Relaxed structures from a DFT study of an As vacancy near the interface of Al2O3 on Ga-terminated GaAs(001)

They can include metastable forms and reference structures, such as a clean host or a free molecule. Learned potentials proposed many of the starting structures, and made any amorphous part.

A periodic cell (Al112As95Ga112H4O190, charge -2, net moment 1 μB), relaxed in HSE06:
513
Lattice="11.3358 11.3358 0 -11.3358 11.3358 0 -0.0466 0.1965 31.2178" pbc="T T T"
O 1.733 4.092 0.225
Ga -2.687 8.696 0.153
Ga 8.652 8.696 0.156
Ga -8.784 8.829 0.235
Ga 2.555 8.829 0.231
O 1.733 15.437 0.223
Ga -11.22 11.257 0.322
Ga 0.115 11.26 0.318
Ga -3.185 14.089 0.264
Ga 8.153 14.086 0.261
Ga -5.545 16.841 0.326
Ga 5.787 16.84 0.325
Ga -6.091 11.817 0.497
Ga 5.249 11.813 0.488
Ga 2.847 2.911 0.978
Ga 2.846 14.251 0.973
As -1.538 4.296 1.392
As -1.547 15.645 1.397
As 1.239 7.16 1.473
As -4.289 7.271 1.488
As 7.046 7.275 1.489
As 1.23 18.504 1.481
As -7.266 10.069 1.718
As -1.47 10.062 1.735
As 4.078 10.067 1.706
As 9.871 10.06 1.741
As 1.322 1.343 1.921
As 1.317 12.686 1.913
As -4.398 12.822 1.887
As 6.944 12.808 1.876
As 4.352 4.449 1.957
As 4.35 15.789 1.958
Ga -2.898 5.742 2.933
Ga -2.9 17.096 2.948
Ga -0.139 2.964 3.013
Ga 2.678 5.854 3.049
Ga -5.751 8.615 3.012
Ga 5.589 8.62 3.017
Ga -0.14 14.316 3.004
Ga 2.668 17.195 3.044
Ga -0.066 8.54 3.056
Ga -0.071 19.878 3.079
Ga -2.91 11.394 3.201
Ga 8.421 11.38 3.206
Ga -8.587 11.356 3.327
Ga 2.762 11.363 3.306
Ga 5.674 14.309 3.34
Ga -5.657 14.331 3.362
As -1.521 1.561 4.523
As 1.312 4.352 4.456
As -1.501 7.121 4.451
As -7.201 7.242 4.471
As 4.14 7.242 4.472
As -4.35 9.961 4.537
As 6.971 9.97 4.546
As -1.523 12.92 4.515
As 1.296 15.71 4.455
As -1.527 18.488 4.478
As -4.223 4.436 4.579
As 1.286 9.935 4.576
As -7.147 12.848 4.626
As 4.174 12.864 4.618
As -4.236 15.815 4.611
As 1.272 21.274 4.621
Ga -0.085 5.743 5.928
Ga -5.774 5.808 5.908
Ga -2.903 8.534 5.925
Ga -0.101 11.455 5.921
Ga 2.703 14.307 5.95
Ga -0.098 17.107 5.929
Ga -2.898 2.938 6.003
Ga 2.721 2.951 5.954
Ga 5.578 5.882 5.976
Ga 2.748 8.59 5.98
Ga 8.395 8.554 5.976
Ga -5.72 11.415 6
Ga 5.583 11.423 6.004
Ga 11.183 11.433 5.984
Ga -2.883 14.321 6.001
Ga 2.751 19.921 6.002
As 4.179 4.369 7.332
As -1.49 9.994 7.324
As 4.16 15.719 7.329
As 1.323 1.495 7.367
As -1.469 4.334 7.392
As 1.336 7.149 7.362
As -4.336 7.162 7.368
As -7.155 10.005 7.395
As 4.108 10.042 7.364
As 9.732 10.036 7.426
As -4.302 12.864 7.377
As 1.296 12.867 7.353
As 6.984 12.874 7.389
As -1.502 15.742 7.412
As 1.302 18.52 7.385
As 6.919 7.311 7.486
Ga -0.095 2.883 8.811
Ga -2.929 5.72 8.802
Ga 2.775 5.757 8.783
Ga -5.731 8.587 8.804
Ga -0.05 8.61 8.788
Ga -8.582 11.419 8.804
Ga -2.874 11.42 8.763
Ga 2.777 11.52 8.807
Ga 5.489 14.236 8.804
Ga -5.745 14.287 8.78
Ga -0.094 14.288 8.789
Ga 2.75 17.109 8.771
Ga -2.95 17.174 8.816
Ga -0.13 19.955 8.809
Ga 8.246 11.41 8.935
Ga 5.547 8.884 8.981
As 1.355 4.317 10.159
As -1.496 7.174 10.171
As 4.171 7.187 10.191
As -4.285 10.013 10.178
As 1.394 9.998 10.212
As -7.143 12.84 10.191
As -1.471 12.813 10.208
As 9.837 12.792 10.238
As 7.006 15.621 10.209
As -4.322 15.681 10.222
As 1.354 15.681 10.169
As 4.178 18.514 10.21
As 1.349 21.335 10.235
As 4.333 12.679 10.259
As -1.594 18.625 10.261
Ga 6.504 10.334 10.898
Ga 2.824 14.177 11.466
Ga -0.077 17.143 11.536
Ga 2.75 2.914 11.588
Ga -0.044 5.755 11.553
Ga 5.614 5.816 11.623
Ga -2.892 8.589 11.614
Ga -5.693 11.421 11.595
Ga -0.015 11.413 11.633
Ga -2.923 14.202 11.62
Ga 5.616 17.087 11.605
Ga 2.829 8.586 11.699
Ga 8.319 8.805 11.723
Ga 11.28 11.414 11.682
Ga 8.372 14.137 11.679
Ga 2.775 19.915 11.675
As 4.503 10.015 12.819
As -1.445 4.294 12.917
As 6.949 12.544 12.888
As -1.409 15.623 12.921
As 4.17 15.617 12.919
As 4.158 4.35 12.954
As 1.34 7.118 13.04
As -4.345 7.23 13.039
As -7.074 10.025 13.038
As -1.438 9.965 13.04
As 1.445 12.836 13.01
As 1.384 1.525 13.068
As 7.022 7.204 13.092
As -4.33 12.791 13.101
As 1.354 18.434 13.053
As -1.385 21.294 13.14
Ga -2.839 5.737 14.248
Ga 3.048 11.429 14.282
Ga 5.572 14.138 14.254
Ga -2.813 17.05 14.262
Ga -0.068 2.974 14.444
Ga 2.778 5.694 14.448
Ga -8.434 11.489 14.444
Ga -5.837 14.282 14.4
Ga 0 14.275 14.402
Ga 2.823 16.986 14.417
Ga 0.005 8.58 14.486
Ga 5.542 8.594 14.546
Ga -2.877 11.303 14.481
Ga 8.443 11.354 14.456
Ga 0.032 19.892 14.528
Ga -5.776 8.593 14.578
As 6.981 15.71 15.522
As -4.32 15.74 15.6
As 1.683 9.947 15.71
As -1.48 7.04 15.818
As -9.711 9.947 15.809
As -1.416 12.799 15.782
As 9.882 12.82 15.819
As -1.472 18.36 15.84
As 4.029 7.172 15.892
As 4.165 12.943 15.925
As 1.387 15.629 15.943
As 4.02 18.507 15.877
As 1.365 4.3 15.956
As -7.205 12.981 15.998
As -4.236 9.942 16.07
As 7.11 9.935 16.053
Ga 0.311 11.504 16.925
Ga -3.078 14.181 16.891
Ga 8.219 14.216 16.892
Ga -5.691 5.786 17.009
Ga 5.644 5.799 17.049
Ga -11.096 11.518 16.977
Ga -5.504 11.72 17.218
Ga 5.835 11.703 17.199
Ga 0.173 5.966 17.319
Ga -3.115 8.014 17.327
Ga 0.184 17.292 17.321
Ga -3.124 19.367 17.328
Ga 2.387 2.714 17.602
Ga 2.682 8.544 17.639
Ga 2.429 14.038 17.563
Ga 2.671 19.9 17.677
O -4.651 7.137 17.938
O 0.928 7.666 17.898
O -4.312 13.084 17.901
O 6.996 13.101 17.902
O 0.929 18.997 17.918
O 6.688 7.138 17.962
H -6.294 16.074 18.067
H 5.058 16.085 18.052
O -10.026 12.56 18.197
O 1.338 12.557 18.167
O -0.122 10.401 18.392
O -0.144 21.733 18.441
O -2.637 3.683 18.467
O -2.599 14.99 18.46
O -7.005 8.376 18.654
O 4.332 8.365 18.654
O -6.514 11.204 18.694
O 4.818 11.192 18.68
O -1.888 8.018 18.85
Al -0.202 8.7 18.79
Al -0.214 20.024 18.806
O -0.08 5.073 18.926
O -0.057 16.395 18.927
O -1.894 19.343 18.861
O 2.824 3.876 19.009
O 2.851 15.191 18.992
O -8.993 9.975 19.231
O 2.337 9.968 19.208
Al -5.499 7.601 19.522
Al 5.835 7.603 19.537
Al 1.148 11.282 19.524
Al -3.766 13.766 19.499
Al 7.557 13.767 19.496
Al -10.193 11.278 19.55
Al -1.308 3.869 19.681
Al -1.289 15.199 19.686
Al -7.296 9.737 19.789
Al 4.027 9.728 19.774
Al 1.385 4.739 20.117
Al -6.1 12.109 20.102
Al 5.238 12.092 20.085
O -4.927 15.105 20.084
O 6.391 15.103 20.092
Al -6.94 15.378 20.067
Al 4.4 15.35 20.066
Al 1.402 16.065 20.117
O 4.943 6.045 20.233
O 4.954 17.393 20.233
O -2.195 2.297 20.318
O 1.896 6.578 20.285
O -4.394 12.075 20.331
O 6.941 12.069 20.327
O -2.194 13.643 20.34
O 1.906 17.909 20.288
O 0.343 3.163 20.356
O -3.969 6.907 20.389
O 0.355 14.489 20.359
O -3.976 18.237 20.41
O -5.254 9.289 20.455
O 6.089 9.284 20.461
Al -2.433 7.692 20.562
O -0.006 8.586 20.575
Al -2.439 19.022 20.572
O -0.001 19.916 20.587
O 4.373 13.532 20.671
O -6.965 13.553 20.677
Al -4.107 5.199 20.804
O -0.428 11.272 20.759
O 10.916 11.273 20.787
Al -4.094 16.528 20.81
O -2.291 4.906 20.865
O -2.278 16.245 20.86
Al 3.482 6.678 21.037
O -9.464 12.214 21.006
O 1.871 12.202 21
Al 3.492 18.021 21.034
O -2.582 9.367 21.104
O 8.756 9.363 21.115
O -7.5 8.438 21.172
O 3.838 8.43 21.164
Al -3.991 10.491 21.21
Al 7.347 10.489 21.21
O -7.032 11.008 21.185
O 4.303 10.992 21.173
O 3.105 4.644 21.277
O 3.112 15.967 21.267
Al 0.587 7.064 21.4
Al -1.585 12.445 21.356
Al 9.748 12.449 21.355
Al 0.596 18.395 21.403
O 0.312 5.29 21.649
Al -0.912 9.79 21.575
Al -0.91 21.121 21.585
Al 0.907 2.197 21.668
Al 0.913 13.521 21.67
O 0.32 16.621 21.65
Al -7.925 12.507 21.806
Al 3.416 12.487 21.794
O -1.436 7.139 22.042
O -1.435 18.47 22.049
Al -6.299 9.262 22.239
Al 5.038 9.261 22.229
O -2.755 11.568 22.238
O 8.577 11.573 22.237
Al -1.339 5.265 22.384
Al -1.332 16.598 22.385
O -4.571 5.206 22.527
O -4.571 16.534 22.529
O -0.561 1.84 22.623
O -0.554 13.159 22.626
O 2.165 2.741 22.82
O -4.851 10.317 22.85
O 6.484 10.316 22.849
O 2.163 14.076 22.82
O 3.556 6.544 22.914
O 3.557 17.877 22.908
Al 2.991 4.474 23.03
O 1.063 7.68 23.007
O -5.291 7.868 23.045
O 6.045 7.866 23.044
Al 2.992 15.804 23.024
O 1.066 19.013 23.011
O -2.31 3.856 23.319
Al -5.938 6.18 23.325
Al 5.398 6.178 23.327
O -0.575 9.684 23.314
O -4.653 13.442 23.274
O 6.681 13.446 23.271
O -2.304 15.186 23.315
O -0.577 21.013 23.324
O 3.995 12.182 23.444
O -7.343 12.189 23.454
Al -4.095 15.128 23.513
Al 7.235 15.132 23.51
O -7.602 9.402 23.601
O 3.733 9.401 23.593
O -6.699 15.705 23.627
O 4.638 15.705 23.621
Al -0.673 7.623 23.812
Al 2.66 7.916 23.778
Al -3.668 11.679 23.76
Al 7.666 11.679 23.758
Al -0.672 18.956 23.815
Al 2.663 19.248 23.779
Al -1.493 2.454 23.996
O -0.701 5.829 24.019
Al -1.488 13.785 23.995
O -0.696 17.16 24.021
Al -4.198 8.865 24.094
Al 7.136 8.865 24.091
O -9.842 12.018 24.272
O 1.498 12.016 24.272
Al -5.995 12.952 24.28
Al 5.338 12.951 24.272
Al -8.25 10.892 24.447
Al 3.087 10.891 24.442
Al 0.386 10.662 24.465
O 2.035 15.773 24.55
Al 0.385 21.997 24.47
Al 1.537 2.569 24.602
O 2.029 4.437 24.551
O -3.087 10.189 24.579
O 8.248 10.188 24.578
Al 1.54 13.905 24.601
O -2.561 7.811 24.684
O -2.559 19.145 24.686
O -2.569 12.728 24.842
O 8.766 12.728 24.84
O -0.177 3.084 24.955
O -9.565 9.69 25.009
O 1.771 9.687 25
O -0.175 14.418 24.954
O -6.033 6.283 25.079
O 5.308 6.281 25.081
O -4.91 11.83 25.214
O 6.424 11.831 25.209
O -4.512 15.547 25.16
O 6.82 15.549 25.158
Al -0.468 4.804 25.388
Al -6.321 15.789 25.412
Al 5.012 15.789 25.407
Al -0.466 16.137 25.39
O 2.326 7.182 25.459
Al -1.846 9.376 25.499
O -6.653 13.98 25.521
O 4.677 13.979 25.513
O 2.329 18.518 25.46
Al -1.846 20.712 25.497
O -0.309 8.175 25.556
O -5.222 8.957 25.63
O 6.114 8.956 25.628
O -0.308 19.507 25.561
O -0.72 10.772 25.82
O -0.722 22.107 25.822
O -7.345 11.394 25.929
O 3.99 11.393 25.923
Al 2.242 5.46 26.003
Al 2.244 16.794 26.003
Al 1.339 8.465 26.214
Al 1.341 19.799 26.217
O -1.945 5.131 26.323
Al -5.483 7.332 26.34
Al 5.856 7.332 26.341
O -1.943 16.466 26.325
O 2.023 2.295 26.366
Al -5.688 10.525 26.376
Al 5.648 10.526 26.371
Al -3.543 12.482 26.417
Al 7.793 12.482 26.414
O 2.023 13.631 26.366
Al -2.377 7.098 26.495
Al -2.374 18.435 26.495
O 3.751 4.87 26.634
Al -7.637 13.06 26.596
Al 3.698 13.059 26.592
O 3.754 16.204 26.633
Al -3.73 4.569 26.718
O 0.623 5.231 26.723
Al -3.728 15.905 26.719
O 0.626 16.564 26.723
O -3.997 6.506 26.819
O -3.994 17.842 26.821
O -3.422 14.111 27.037
O 7.914 14.112 27.034
O -2.453 8.908 27.093
O -2.452 20.245 27.093
Al -0.804 11.082 27.55
O -6.726 7.242 27.582
O 4.61 7.243 27.581
Al 10.531 11.08 27.55
O -4.657 11.492 27.613
O 6.68 11.491 27.607
O 2.079 9.022 27.739
O 2.08 20.354 27.744
Al 0.852 2.296 27.761
O -6.515 9.844 27.849
O 4.82 9.844 27.843
O -2.263 12.02 27.794
O 9.072 12.02 27.793
Al 0.852 13.634 27.762
O -5.301 15.869 27.781
O 6.036 15.867 27.783
O -0.671 3.162 27.982
O -1.391 6.915 27.984
O -10.648 11.891 28.016
O 0.688 11.892 28.015
O -0.672 14.498 27.984
O -1.39 18.251 27.984
Al -0.941 5.173 28.082
Al -0.942 16.509 28.084
O -6.997 13.011 28.213
O 4.339 13.011 28.208
Al 4.494 16.88 28.249
Al 4.493 5.545 28.25
Al -2.331 2.652 28.42
Al -7.602 8.542 28.388
Al 3.733 8.544 28.382
Al -2.331 13.987 28.422
O -0.333 9.698 28.508
O -0.332 21.034 28.509
O -2.731 4.515 28.717
O -2.732 15.851 28.718
Al -1.682 8.544 28.761
Al -6.518 11.316 28.775
Al 4.818 11.317 28.769
Al -1.682 19.88 28.761
Al -9.922 10.352 28.915
Al 1.415 10.353 28.915
O 1.853 2.84 29.101
O 3.006 5.393 29.082
O 1.854 14.178 29.101
O 3.005 16.733 29.078
Al -3.654 11.458 29.218
Al 7.683 11.457 29.214
Al -4.404 4.858 29.276
O -8.326 11.295 29.28
O 3.011 11.296 29.278
Al -4.406 16.195 29.275
Al -8.215 13.054 29.525
Al 3.123 13.056 29.523
O 0.082 5.34 29.572
O 0.08 16.678 29.574
O -5.677 6.02 29.724
O 5.659 6.021 29.725
O -2.925 9.844 29.705
O 8.413 9.845 29.707
Al 1.701 4.58 29.773
Al 1.7 15.92 29.771
O -3.055 13.187 29.873
O 8.281 13.187 29.869
O -7.848 8.494 30.061
O 3.486 8.494 30.054
O -5.34 11.457 30.086
O 5.997 11.456 30.077
H -0.571 0.969 30.402
H -0.577 12.299 30.393
O -1.568 7.723 30.459
O -1.569 19.059 30.458
O 1.165 10.156 30.697
O 1.164 21.491 30.698
O -4.436 15.569 30.909
O 6.903 15.57 30.911
O -7.419 13.309 31.047
O 3.92 13.311 31.045
Ga -0.489 6.255 31.136
Ga -0.492 17.593 31.138
